DFT results

Crystal & Space group & Case & Theory & Remark & Result \\
\hline
Mg2Si & Pnma & (001) surface, 8.0 Å film & r²SCAN & - & N(E) within ~0.2 eV of EF 0.143 states/eV per atom \\
Au2 In1 Lu2 & P4/mbm & (100)-oriented surface, 3.9 Å thick & GGA-PBEsol & - & γ_surf 1.3 J m⁻² \\
Ta1 V2 W3 & P4/mmm & - & HSE03 & - & N(E) within ~0.4 eV of EF 0.733 states/eV per atom \\
Br4 Cs3 Rb1 & I4/mmm & - & DD-RSH-CAM & - & calculated width of the largest electronic gap close to EF 7.635 eV; calculated occupied-unoccupied gap 7.635 eV \\
Se1 Te1 W1 & - & Ga_W in a sheet, with 25% gallium & HSE & doubtful & workfunction 5.4 eV \\
C6 Hf5 Ti1 & P4/mmm & V_C⁰ (site 3 of 4), pure-element reservoirs, 48-atom supercell & r2SCAN+rVV10 & - & ΔEf 1.1 eV \\
Ag2 Sc1 Zn1 & Cmcm & (110)-oriented surface, 10.2 Å thick & PET-OMat-S (machine-learned potential) & - & γ_surf 1.0 J m⁻² \\
cubic strontium titanate & - & Zr_Sr, 1 in every 8 substituted & r²SCAN & doubtful: the cell's symmetry or starting geometry may have kept it from a lower structure & a-axis lattice constant 3.895 angstrom; average distance from the impurity site to the 12 nearest atoms 2.634 angstrom; change in average atomic volume -0.883 % \\
Co1 Ta1 & Cmcm & - & r2SCAN+rVV10 & - & formation enthalpy -0.1 eV atom⁻¹ \\
Ni3PtSi4Ge4 & I4/mmm & - & GGA-PBEsol & - & compression modulus 141 GPa \\
Al6 Co1 Rh2 Ru3 & Immm & - & GGA-PBEsol & - & V/N 13 Å³ per atom \\
C1 Hf6 N7 Zr2 & Pmmm & P_N (site 5 of 5), 1 in every 14 substituted & GGA-PBEsol & - & N(E) within ~0.4 eV of EF 0.286 states/eV per atom \\